We ran r²SCAN on Rh2BaSiAs in Cmcm, no. 63 and found that its elastic shear modulus is 44 GPa and its Young's modulus of elasticity is 112 GPa. When LaSb3S6 in P21/m, no. 11 is calculated with r²SCAN+rVV10, the volumetric mass density is 4.52 g cm⁻³, the energy relative to the most stable decomposition products is 4 meV per atom and the E_coh per atom is 3.98 eV/atom. We ran HSE06 on SnMgTlRbO4 in R3c, no. 161 and found that its theoretical band gap Eg is 3.96 eV. When Sc on Si's site in AlSi3C3N in P3m1 is calculated with the study of a defect (r²SCAN, along one configuration coordinate), the FWHM of the defect emission band at 300 K is 0.41 eV and the Huang-Rhys factor of the defect is 4.6.